We ran TASK on a neutral scandium vacancy defect (5-fold site) in tetragonal Sc2S (space group No. 129) (supercell of 24 atoms) and found that its density of states within about 0.4 eV of the Fermi energy is 0.598 states/eV per atom. We ran PBEsol on a silver atom occupying a gold lattice site (site 5 of 7) in monoclinic Pd2Au7CuSn6 (space group No. 6) (14.3% Ag doping) (remark: doubtful: the cells may differ in a second way, such as a distortion that only some of them made, so their differences needn't come from the stated change) and found that its density of states within about 0.4 eV of the Fermi energy is 0.355 states/eV per atom. We ran PBEsol on hexagonal Lu5Sn3 (space group No. 193) and found that its density of states within about 0.4 eV of the Fermi energy is 0.553 states/eV per atom. We ran PBEsol on neutral interstitial copper in hexagonal HfCu2Al (space group No. 194) (supercell of 32 atoms) and found that its density of states within about 0.4 eV of the Fermi energy is 0.342 states/eV per atom.